DFT results

Compound; Space group; Case; Theory; Remark; Result; experiment
V₅NbHf₂S₁₂; P1; (001) in-plane biaxial strain of +3.6%; HSE06; without LO-TO splitting; highest phonon wavenumber at q = 0 (without LO–TO splitting) 427 cm⁻¹; -
Cd₄Mg₂SeSTe₄; Cm; -; PBEsol; -; cell volume per atom 31 Å^3/atom; -
AgNb₂C; P6₃/mmc; -; PET-OMat-S (machine-learned potential); without LO-TO splitting; highest phonon wavenumber at q = 0 (without LO–TO splitting) 644 cm⁻¹; -
Y₂La₂O₄TeSe; Amm2; (001) in-plane biaxial strain of -1%; HSE06; -; calculated E_gap 2.9 eV; -
IrClBr₃; Cc; -; r2SCAN; doubtful: it includes the strain energy of another functional's geometry; enthalpy of formation -0.5 eV per atom; -
chalcopyrite AlAgS₂; -; uniaxially strained by +2% along [001]; DD-PBE0; -; calculated minimum direct band gap 3.373 eV; unstrained AlAgS2 (chalcopyrite, I-42d): band gap 3.13 eV
GaNi₆Nb; P4/mmm; -; BEEF-vdW; -; density of states within about 0.2 eV of the Fermi energy 0.234 states/eV per atom; -
Al₂CuRu₃; P4/mmm; -; MACE-MPA-0 (machine-learned potential); without LO-TO splitting; highest phonon wavenumber at q = 0 (without LO–TO splitting) 297 cm⁻¹; -